{"compound": "ZnCo(HPO₃)₂·5H₂O", "space_group": "P1̄", "method": "r²SCAN+U", "energy above hull [meV/atom]": 12, "density [g/cm³]": 2.32}